| compound | symmetry | system | functional | remark | surface energy [J/m^2] |
|---|---|---|---|---|---|
| TaNiB | Pnma, No. 62 | (210) face, no spin | r2SCAN | - | 3.06 |
| Cu6HfWTe4Se4 | F-43m, No. 216 | (100) face | r2SCAN | - | 0.38 |
| Ba4Bi2Te | I-42d, No. 122 | (213) face | r2SCAN+rVV10 | - | 0.61 |
| PaCoSn | F-43m, No. 216 | (100) face, no spin | r2SCAN | - | 1.38 |
| Ti2TcFe | P4/mmm, No. 123 | (100) face | r2SCAN | - | 2.52 |
| BaTa8C8 | P-42m, No. 111 | (001) face | r2SCAN | - | 0.41 |
| SmRh2Ge2 | I4/mmm | (001) surface | r2SCAN | - | 1.28 |
| Sc2Re3Os | P63/mmc, No. 194 | (21-30) face | r2SCAN | - | 2.75 |
| CsCuZrSe3 | Cmcm, No. 63 | (010) face | r2SCAN | - | 0.26 |
| Cs2ZrSnTe4 | P2/c, No. 13 | (121) face | r2SCAN+rVV10 | - | 0.27 |
| AuReN2 | P63/mmc, No. 194 | (10-12) face | r2SCAN | - | 2.06 |
| BaZn2P2 | I4/mmm | (105) surface | r2SCAN | - | 0.61 |
| Ta4Nb4Ge3C6 | P-6m2, No. 187 | (0001) face | r2SCAN | - | 0.98 |
| Cu12Si | Im-3, No. 204 | (301) face | r2SCAN | - | 1.69 |
| AcRu2Ge2 | Fddd, No. 70 | (110) face | r2SCAN | - | 1.34 |
| La5CSb3 | P63/mcm, No. 193 | (11-21) face | r2SCAN | - | 0.92 |
| Ca2TeSe | Pmmn, No. 59 | (010) face | r2SCAN+rVV10 | - | 0.48 |
| Ca6Ag2SnTe3 | C2/m | (131) surface | r2SCAN+rVV10 | - | 0.48 |
| Zn3TeO6 | R-3, No. 148 | (01-12) face | r2SCAN | - | 0.99 |
| Sc2NiSi6 | Cmmm, No. 65 | (131) face, no spin | r2SCAN | - | 1.38 |
| Sm2Mg2NiCuBi4 | Pmm2 | (001) surface, no spin | r2SCAN+rVV10 | - | 0.58 |
| Cs3BiO | Cm, No. 8 | (010) face | r2SCAN+rVV10 | perhaps lowered by a distortion | 0.29 |
| La5Sc3Ti3O18 | P-1, No. 2 | (01-1) face | r2SCAN | - | 1.29 |
| Zr3Re2OsSi2B | Amm2, No. 38 | (011) face | r2SCAN | - | 2.71 |